[r2SCAN on r2SCAN+rVV10 geometries] (101) face of alpha-cristobalite SiO₂ carrying 4.9 hydroxyls per square nanometre as single silanols, C atom (in C3H9O2Si; bonded to 3 H and Si) of the adsorbed product of the step O-H* + SiMe(OMe)3 → O-SiMe(OMe)2* + MeOH, adsorbate coverage of 0.61 per nm² (remark: the product may have lower forms): Q_Bader of C (ground state) = -0.78 e, atoms-in-molecules (AIM) charge on C with the core vacancy present and its charge counted = -1.42 e, adsorbate's uptake of Bader electrons in response to core ionisation (overstates the charge transfer) = 0.08
[r2SCAN on r2SCAN+rVV10 geometries] hydroxylated monoclinic HfO2(-111), with 2.3 terminal OH and 2.3 bridging OH per nm², C atom (bonded to 2 H, N and C; one of 2 alike) of intact adsorbed SiH3(NEt2), coverage 0.76 per nm²: Q_Bader of C (ground state) = 0.31 e, atoms-in-molecules (AIM) charge on C with the core vacancy present and its charge counted = -0.79 e, adsorbate's uptake of Bader electrons in response to core ionisation (overstates the charge transfer) = 0.17, spread of initial-state C 1s binding-energy shifts over like sites (maximum minus minimum) = 0.34 eV
[r2SCAN on r2SCAN+rVV10 geometries] monoclinic ZrO₂(-111) hydroxylated to 4.5 bridged OH groups/nm², C atom (bonded to O and Ru; one of 2 alike) of intact adsorbed RuCpEt(CO)2, adsorbate coverage of 0.75 per nm²: Q_Bader of C (ground state) = 0.95 e, atoms-in-molecules (AIM) charge on C with the core vacancy present and its charge counted = 0.36 e, adsorbate's uptake of Bader electrons in response to core ionisation (overstates the charge transfer) = 0.11
[DFT-r2SCAN] 4H-SiC, Rh_Si defect, 4H structure, charge state +1, at the silicon site coordinated by 4 carbon atoms at 1.89 to 1.90 Å: C Bader charge (mean of 4 atoms, 2.0 Å from defect centre) = -2.08 e, Si Bader charge (mean of 11 atoms, 3.1 Å from defect centre) = 2.73 e, q_Bader(C) for one atom 3.6 Å from the defect center = -2.73 e, C Bader charge (mean of 2 atoms, 4.7 Å from defect centre) = -2.71 e